Simulation summary

| formula | symmetry | theory | result |
|---|---|---|---|
| Ag3Mn(IO3)6 | P-1 | r²SCAN | depth of the opposite-spin VBM below the overall VBM 0.12 eV; CBM offset between the two spin channels 1.20 eV |
| YMoGe | Pnma | r²SCAN | Y 4d partial density of states at the Fermi level per eV per Y atom 0.44; Mo 4d partial density of states at the Fermi level per eV per Mo atom 0.70; Ge 4s partial density of states at the Fermi level per eV per Ge atom 0.006; Ge 4p partial density of states at the Fermi level per eV per Ge atom 0.11 |
| C11H14Ag2I3NS2 | P-1 | r2SCAN+rVV10 | E_f -0.10 eV atom⁻¹ |
| Zn3Mn9O16 | P-4m2 | r2SCAN+U | Pugh's ratio B/G 2.57; longitudinal wave speed cL 6.73 km/s; shear wave velocity 3.41 km/s; average elastic wave velocity vm 3.82 km/s; Debye characteristic temperature 512 K; minimum lattice thermal conductivity κ_min 1.5 W/m·K |